Compound & Space group & Case & Method & Remark & Result & experimental value \\
\hline
Ti$_5$Nb$_2$N$_7$ & C2/m & +1.5% (010) biaxial strain & PET-OMat-S (machine-learned potential) & - & V/N 10.2 Å³ per atom & - \\
In$_3$GaSe$_3$S & P3m1 & -1.6% (0001) biaxial strain & GW (G0W0 from PBEsol) & - & calculated smallest valence-to-conduction band gap at the same k-point 1.357 eV & - \\
MoGeSi & I4mm & +2% biaxial strain in the (001) plane & PET-MAD-S 1.6 (machine-learned potential) & - & strain energy 15.28 meV atom⁻¹; mean in-plane stress (negative in compression) 8.502 GPa & - \\
ZrOS & P213 & +2.25% biaxial strain in the (001) plane & r2SCAN meta-GGA & - & conduction-band effective mass 1.01 mₑ & - \\
Pb$_3$Zn$_2$S$_4$Se & R3m & - & DFT (PBE) & - & calculated smallest valence-to-conduction band gap at the same k-point 1.052 eV & - \\
Sr$_2$ZrTiO$_6$ & Pmm2 & - & MACE-MPA-0 (machine-learned potential) & - & V/N 13.8 Å³ per atom & - \\
TiMo$_3$ & R-3m & - & MACE-MPA-0 (machine-learned potential) & - & K$_0$ 249 GPa & - \\
Cs2NaF3 & P-3m1 & - & HSE06@PBE & - & calculated bandgap 7.64 eV & - \\
ZrSn$_3$C$_4$ & P-43m & - & DFT-LDA & - & calculated bandgap 1.61 eV & - \\
BaPbF$_4$ & P4/nmm & - & rev-vdW-DF2 & - & calculated smallest valence-to-conduction band gap at the same k-point 4.154 eV & - \\
orthorhombic BaTiO$_3$ & - & - & DFT (PBE) & - & ΔE (vs. P4mm phase) -2.08 meV atom⁻¹ & - \\
Mo$_2$TaNbO$_8$ & Cmm2 & -4.5% (001) biaxial strain & DFT-LDA & - & near-Fermi-level density of states (DOS, window half-width ≈ 0.4 eV) 0.401 states/eV per atom; mean in-plane stress (negative in compression) -15.15 GPa & - \\
CaPd$_2$As$_2$ & I4/mmm & -4.5% (001) biaxial strain & DFT-LDA & without LO-TO splitting & highest optical phonon frequency at Γ 258 cm^-1 & - \\
Pb4S3Se & R-3m & - & optB88-vdW & - & V/N 28.3 Å³ per atom & - \\
SiGe11 & P3m1 & - & DFT (PBE) & - & formation enthalpy 0.02 eV per atom & - \\
Co$_6$TiSiGe$_5$ & P6mm & - & MACE-MPA-0 (machine-learned potential) & - & V/N 12.9 Å³ per atom & - \\
Ta3TiC4 & Pmmm & +3% uniaxial strain along [010], other dimensions held & DFT (PBE) & doubtful: the k-mesh, or the interpolation on it, may be too coarse & near-Fermi-level density of states (DOS, window half-width ≈ 0.2 eV) 0.341 states/eV per atom & - \\
marcasite-type RuAs$_2$ & - & +0.8% (001) biaxial strain & DFT (PBEsol) & - & calculated bandgap 0.45 eV & unstrained RuAs2 (Pnnm): optical gap = 0.8 eV (powder, 295 K, approximate, diffuse reflectance) \\
RbAsF$_6$ & R-3 & - & PBE+D3 & doubtful: this method may have relaxed the cell to another structure than the given one & conduction-band effective mass 1.09 mₑ & - \\
Y$_2$Sc$_3$N$_5$ & R-3m & - & PET-OMAD-S (machine-learned potential) & without LO-TO splitting & highest optical phonon frequency at Γ 621 cm^-1 & - \\
Hf2ZrS6 & P-3m1 & - & HSE06@PBE & - & calculated bandgap 1.69 eV & - \\
Co$_5$Cu & P-3m1 & - & RPBE & doubtful: it includes the strain energy of another functional's geometry & formation enthalpy 0.06 eV per atom & - \\
ScInN$_2$ & R-3m & +2% (10-10) biaxial strain & MACE-MPA-0 (machine-learned potential) & - & strain energy 8.626 meV atom⁻¹; mean in-plane stress (negative in compression) 5.433 GPa & - \\
magnetite (Fe$_3$O$_4$) & Fd-3m & - & DFT (PBE) & - & formation enthalpy -1.30 eV per atom & formation enthalpy = -1118.4 kJ/mol (magnetite, α, 298 K) \\
Pt2Ni2SiGe3 & Pm & +3% biaxial strain in the (010) plane & SevenNet-0 (machine-learned potential) & - & strain energy 5.205 meV atom⁻¹; mean in-plane stress (negative in compression) 1.953 GPa & - \\
Ge$_3$Si & R3m & -2.4% (11-20) biaxial strain & HSEsol & - & calculated bandgap 0.60 eV & - \\
Cd$_4$HgS$_5$ & Imm2 & (001) in-plane biaxial strain of +3%, no out-of-plane cell relaxation & r²SCAN+rVV10 & - & directional harmonic mean hole mass ⟨1/m$_h$*⟩⁻¹ 0.279 mₑ; strain energy 17.38 meV atom⁻¹; mean in-plane stress (negative in compression) 3.463 GPa & - \\
CuI & - & 2D sheet & DFT-LDA & - & valence band maximum below the vacuum level 4.82 eV & - \\
V$_4$P$_2$O & P-6m2 & - & DFT (PBEsol) & - & calculated bandgap 0.00 eV & - \\
AlVS$_4$ & I-4 & - & DFT (PBEsol) & - & conduction-band effective mass 0.78 mₑ & - \\
PtSSe & P-3m1 & - & DFT-LDA & doubtful & near-Fermi-level density of states (DOS, window half-width ≈ 0.2 eV) 0.203 states/eV per atom & - \\
LaYAl$_2$O$_6$ & R32 & - & revPBE & doubtful & directional harmonic mean hole mass ⟨1/m$_h$*⟩⁻¹ 1.017 mₑ & - \\